Compound; Space group; System; expt.; Method; Remark; Result
K2TaNbO6; Cm, #8; neutral v_K center (site 1 of 2), 30-atom cell; -; DSH; doubtful; net spin magnetisation per cell 1 Bohr magnetons
(001) monoclinic sodium hexafluoroscandate surface; -; 4.1 Å film; -; r2SCAN; -; ionization energy 7.56 eV
Ti4IrAu; P4/mmm; -; -; MS2; -; DOS within ~0.4 eV of E_F 0.519 states/eV per atom
(11-20) Pt2Zn4AlSi surface; P-6m2, #187; 6.3 Å film; -; r2SCAN; -; vacuum work function 4.77 eV
copper metasilicate (CuSiO3); Pmma, #51; Mg_Si center, 25% Mg; -; mBEEF; not the ground state; "net spin magnetisation per cell 2 Bohr magnetons; largest on-site spin moment 0.402 Bohr magnetons"
FeCo3; P-3m1, #164; -; -; r2SCAN; doubtful; volume per atom 11.0 Å^3/atom
W3Sn; Pm-3n, #223; -; -; PBEsol; -; volume per atom 16.5 Å^3/atom
Co5Pd; P4/mmm; (110) surface, 7.2 Å film; -; WC; -; "DOS within ~0.2 eV of E_F 1.230 states/eV per atom; spin polarisation near the Fermi level -76.41 %; largest on-site spin moment 1.905 Bohr magnetons"
Ti2VSi2; P4/mbm, #127; -; -; PET-MAD-S 1.6 (machine-learned potential); -; ΔE_f -0.76 eV per atom
(110) Ta2RuNiSn2 surface; I-42d, #122; 6.4 Å film; -; TASK; -; vacuum work function 4.12 eV
Sb2Se2S; -; two-dimensional crystal; -; PET-OMAD-S (machine-learned potential); doubtful: it relaxed to a cell whose proportions differ from the given one's by over 8%; alloy formation energy referenced to the corresponding Sb2S3 and Sb2Se3 sheets 5.184 meV per atom
In7P4Sb3; P1, #1; -; -; r2SCAN; -; "cell parameter a 4.373 Å; b-axis length 9.765 Å; lattice parameter c 10.67 Å"
CuBC4N4; P-43m; Br substituting for N, 1 in 16; -; MS0; -; computed occupied-unoccupied gap 1.230 eV
La4Au3Pb; Pmm2; -; -; HSE06; -; DOS within ~0.4 eV of E_F 0.767 states/eV per atom
cubic La2O3; Ia-3; Cd substituting for La (site 1 of 2), 1 in 16; -; TASK; -; "net spin magnetisation per cell 0.995 Bohr magnetons; largest on-site spin moment 0.124 Bohr magnetons"
(11-20) Cd4ZnSTe4 surface; R3m, #160; 4.4 Å film; -; r2SCAN; -; ionization energy 5.73 eV
BaCa2MgSnSiO8; P3, #143; -; -; PBEsol; -; "one-third of the trace of the high-frequency dielectric tensor 3.662; n_∞ (orientational average) 1.914; extraordinary minus ordinary refractive index 0.059"
(10-10) Sr2RhGa6 surface; P-3m1, #164; 15.6 Å film; -; r2SCAN; -; DOS within ~0.2 eV of E_F 0.412 states/eV per atom
CaMgIn; P4/nmm, #129; -; -; BEEF-vdW; without LO-TO splitting; ω_max(Γ) 229 cm-1
Y2Sc2O; P4/mmm, #123; neutral v_Sc center (12-fold site), 30-atom cell, from the pure elements; -; MACE-MPA-0 (machine-learned potential); doubtful: it relaxed to a cell whose proportions differ from the given one's by over 8%; ΔE_f 1.55 eV
Li2AgMnCl6; P1, #1; -; -; r2SCAN; -; "cell parameter a 6.271 Å; b-axis length 6.351 Å; lattice parameter c 6.808 Å"
LaPd; Pnma, #62; Zr_La center, 12.5% Zr; -; HSE06; -; DOS within ~0.4 eV of E_F 0.602 states/eV per atom
Pd2AgCuIn; R3m; (11-20) surface, 8.7 Å film; -; r2SCAN+rVV10; doubtful: it includes the strain energy of another functional's geometry; surface energy 0.91 J m⁻²
RbLiZnO2; I-4m2, #119; Na_Li center, 1 in 5; -; HSE06; doubtful: it includes the strain energy of another functional's geometry; energy of substitution 1.73 eV
(001) Au8InSn2 surface; C2/m, #12; 19.3 Å film; -; HSE06; doubtful: the cells may differ in a second way, such as a distortion that only some of them made, so their differences needn't come from the stated change; DOS within ~0.2 eV of E_F 0.314 states/eV per atom
Ta3V4Sn; P4/mmm; neutral Sn vacancy, 32-atom cell, from the pure elements; -; PET-OMAD-S (machine-learned potential); -; ΔE_f 3.92 eV
TiAl3-type Pd3In; I4/mmm, #139; Sc_Pd center (site 2 of 2), 1 in 24; -; r2SCAN; -; "cell parameter a 4.082 Å; lattice parameter c 7.763 Å; average distance from the dopant site to its 12 nearest neighbors 2.842 Å; relative change in volume per atom 1.216 %"
hexagonal InGaO3; P63/mmc; Sc substituting for Ga, 1 in 6; undoped InGaO3 (β-Ga2O3 type, C2/m): band gap = 3.3 eV (approximate); HSEsol; -; "computed maximum bandgap in the neighbourhood of the Fermi energy 3.608 eV; computed occupied-unoccupied gap 3.608 eV"
ScV2; I4/mmm, #139; -; -; PBEsol+DMFT; -; "largest screened d-shell local moment in the paramagnetic phase 0.243 Bohr magnetons; maximum instantaneous local moment of a d shell 1.952 Bohr magnetons; quasiparticle mass enhancement 1.264"
K3OBr; P4/mbm; (100) surface, 7.3 Å film; -; mBEEF; doubtful: it includes the strain energy of another functional's geometry; surface energy 0.28 J m⁻²
Ga3Al4P6As; R3m; -; -; r2SCAN; -; "cell parameter a 3.888 Å; lattice parameter c 66.64 Å"
Hf6RuGa2; P-62m; Cd substituting for Ga, 1 in 6; -; SCAN+rVV10; doubtful: it includes the strain energy of another functional's geometry; energy of substitution 1.51 eV